DFT results

formula, space group, lab value, method, result
rhombohedral Co17 Y2, R-3m, "Co17 Y2 (Th2Ni17 type, P63/mmc): density = 8.003 g/cm³ (X-ray density)", DFT-r2SCAN, volumetric mass density 8.20 g/cc; signed distance to the hull of all other phases (positive above) 0 meV per atom; cohesive energy per atom 4.71 eV per atom; total DOS at the Fermi energy 0.92 per eV per atom
monoclinic Be1 K2 O2, P2_1/c, -, DFT-r2SCAN, volumetric mass density 2.49 g/cc; signed distance to the hull of all other phases (positive above) 1 meV per atom; cohesive energy per atom 4.24 eV per atom
CrTa3S6, P6322, -, r2SCAN+rVV10, volumetric mass density 7.56 g/cc; signed distance to the hull of all other phases (positive above) -29 meV per atom; cohesive energy per atom 6.01 eV per atom; total DOS at the Fermi energy 0.15 per eV per atom
monoclinic As2 Cd1 Fe2 H2 O10, P2_1/c, -, r2SCAN+U, volumetric mass density 4.48 g/cc; signed distance to the hull of all other phases (positive above) 9 meV per atom
tetragonal Cr1 Cs2 F5, P4/mmm, -, DFT-r2SCAN, volumetric mass density 3.95 g/cc; signed distance to the hull of all other phases (positive above) -14 meV per atom
trigonal Pt1 Sc3 Zn2, P-3m1, -, DFT-r2SCAN, volumetric mass density 7.06 g/cc; signed distance to the hull of all other phases (positive above) -4 meV per atom; cohesive energy per atom 4.19 eV per atom; total DOS at the Fermi energy 0.64 per eV per atom
orthorhombic C1 P1 Ru2 Y1, Cmcm, -, DFT-r2SCAN, volumetric mass density 7.62 g/cc; signed distance to the hull of all other phases (positive above) -32 meV per atom; cohesive energy per atom 6.33 eV per atom; total DOS at the Fermi energy 0.31 per eV per atom
phenacite-type germanium(IV) nitride, -, "Ge3N4 (hexagonal): density = 5.25 g/cm³ (powder, 298 K)", DFT-r2SCAN, volumetric mass density 5.27 g/cc; signed distance to the hull of all other phases (positive above) -155 meV per atom; cohesive energy per atom 4.56 eV per atom
rhombohedral KRuF6 (potassium hexafluororuthenate(V)), R-3m, -, DFT-r2SCAN, volumetric mass density 3.54 g/cc; signed distance to the hull of all other phases (positive above) -153 meV per atom; cohesive energy per atom 3.93 eV per atom
tetragonal Be1 Ca2 N2, I4/mmm, -, DFT-r2SCAN, volumetric mass density 2.70 g/cc; signed distance to the hull of all other phases (positive above) -38 meV per atom; cohesive energy per atom 4.66 eV per atom
orthorhombic C2 Tc1 U1, Pnma, -, DFT-r2SCAN, volumetric mass density 12.13 g/cc; signed distance to the hull of all other phases (positive above) -6 meV per atom; cohesive energy per atom 7.01 eV per atom; total DOS at the Fermi energy 0.50 per eV per atom
Pt3Au2, R-3m, -, DFT-r2SCAN, volumetric mass density 20.20 g/cc; signed distance to the hull of all other phases (positive above) 34 meV per atom; cohesive energy per atom 4.74 eV per atom; total DOS at the Fermi energy 1.03 per eV per atom